1. Al2 Au2 Y1 in I4/mmm: PET-MAD-S 1.6 (machine-learned potential) formation energy -0.8 eV atom⁻¹
2. CoRu2Ni2 in I4mm: PET-OMat-S (machine-learned potential) volume per atom 12 Å^3/atom
3. Ge7 Si2 Sn3 in Cm, biaxial ε∥ = +1%, (010) plane: PET-OMat-S (machine-learned potential) volume per atom 27 Å^3/atom
4. As4 B2 Ga1 In1 in Cm, 5 GPa: PBEsol (remark: doubtful: the gap is so narrow that the bands may be crossed or inverted) calculated minimum vertical band gap 0.153 eV